Computed values

According to r2SCAN with a full core hole, an O atom (neighbours Zn at 1.94 Å (which has 4 O), Zn at 1.96 Å (4 O), Zn at 2.00 Å (4 O), In at 2.20 Å (6 O)) in amorphous InZnO_x (In/Zn = 1/5) (quenched sample no. 1, free of defects, convolved with a 1 eV broadening function, energies calibrated on the observed peak of ZnO) (remark: such values missed their lab check; a learned potential made the glass) has a leading-edge position of the O K-edge XAS at σ_abs = 0.25 Mb of 532.40 eV, an O K-edge absorption centroid position in the 528–548 eV window of 538.33 eV, an energy position of peak 1 of 2 in the O K-edge X-ray absorption near-edge structure of 534.5 eV and an absorption peak position E_peak at the O K edge (peak 2 of 2) of 544.1 eV.
According to ωB97X-D3(BJ), the initial complex of W(CH3)6 with AlCl3 on the gas-phase ligand-exchange pathway to W(CH3)5Cl + Al(CH3)Cl2 (in the singlet electronic state) has an aluminum–carbon distance for the bond that the reaction forms of 2.23 Å and an Al–C Mayer BO (bond made in the reaction) of 0.47.
According to DFT-r2SCAN, Al diffusion along the Σ3 (111)[1-10] symmetric tilt grain boundary in fcc Ir (remark: this method missed its lab check) has a vacancy-mediated migration barrier of substitutional Al on Ir sites along [1-10], as an Al–vacancy pair of 2.45 eV and a vacancy-mediated migration barrier of substitutional Al on Ir sites along [11-2], as an Al–vacancy pair of 2.45 eV.
According to PBEsol on HSE06 geometries, the point defect Cr(Si) in Si2N2O (space group Cmc21, orthorhombic) (charge 0, spin 1, about C1 symmetry, nucleus: N with 2 Si at 1.71 Å and 1 Cr at 1.83 Å, 1.83 Å from the atom with the most spin) has a ¹⁴N isotropic hyperfine coupling constant of -4.14 MHz, a ¹⁴N dipolar HFCC A_dip (A∥ = A_iso + 2A_dip) of -0.87 MHz, a ¹⁴N nuclear quadrupole coupling constant of -1.27 MHz and a Voronoi atomic spin population ρ of 0.044 electrons.
According to ωB97M-V//ωB97X-D3(BJ), the gas-phase dissociation MgCp(OtBu)⁺ → MgCp⁺ + OtBu (remark: not checked against measurements) has a ΔE of dissociation at 0 K of 2.27 eV.
At the DD-r2SCAN level, the (C(Si) + C(Si)) complex in 4H-SiC (energetically preferred configuration in each charge state) (remark: the pair may not be bound; not checked against measurements) shows an Ω_rel at q = 0 of -19.3 Å3, a formation energy sensitivity to equibiaxial tensile strain in the (001) plane for the defect with charge 0, ∂E_form/∂ε of 521 meV/%, a rate of change of the formation energy with uniaxial-stress tensile strain along [100], q = 0, lowest value over orientations of 202 meV/% and a strain derivative of the defect formation energy for uniaxial stress along [100] (tensile strain positive), charge state 0, maximum over defect orientations of 219 meV/%.
At the harmonic transition-state theory on optB88-vdW//rev-vdW-DF2 level, the reaction Cu(CH3N(CH3)CH2C(CH3)O)(dmap)* → Cu(dmap)* + CH3N(CH3)CH2C(CH3)O* on Al/Cu-terminated θ-CuAl2(101) (dmap: 1-dimethylamino-2-propoxide) (remark: the same calculation in rev-vdW-DF2 missed its lab check on barriers) shows a log10 of the backward rate constant in site⁻¹ s⁻¹ at 300 °C and unit coverages of -0.6.
At the DFT-r2SCAN level, an O atom (bonded to 1 Ga and 2 Zn; 3.22 Å from the defect) at an O vacancy holding one H (charge -1; as H on metal; the missing O was bonded to 1 Ga and 3 Zn; nearest metals Zn at 1.8 Å, Zn at 1.9 Å, Ga at 2.3 Å, Zn at 2.4 Å and Zn at 3.3 Å) in amorphous GaZnO_x (Ga/Zn = 1/2) (remark: not checked against measurements; a learned potential made the glass; metals trap two of the electrons, and in HSE06 such forms are almost never as stable as charge +1; includes a lasting rearrangement of the glass; without the cell's charged background, about 0.2 eV higher per unit of positive charge; with the core hole its sign may differ) shows an initial-state contribution to the O 1s binding energy shift from the average over O atoms in the defect-free film of -0.18 eV and an O 1s binding energy shift in the initial-state approximation, relative to the same atom without the defect of -0.10 eV.